the reaction Hf(N(CH3)2)(Cp)* → Hf(Cp)* + N(CH3)2* on Hf/N-terminated HfN(100)
functional: rev-vdW-DF2
remark: this method puts whole depositions too far uphill
reaction energy (each species adsorbed separately): 1.18 eV

the reaction CHCHCHCHCHCH* → 2 CHCHCH* on Ir(100)
functional: RPBE//rev-vdW-DF2
remark: not checked against measurements
reaction energy (each species adsorbed separately): -0.39 eV